First-principles data

| Crystal | Space group | Method | Energy separation between the two highest valence bands [eV] |
|---|---|---|---|
| ScGaO3 | P63/mmc | r2SCAN | 0.40 |
| RbGeSbTe3 | #11 | r2SCAN+rVV10 | 0.22 |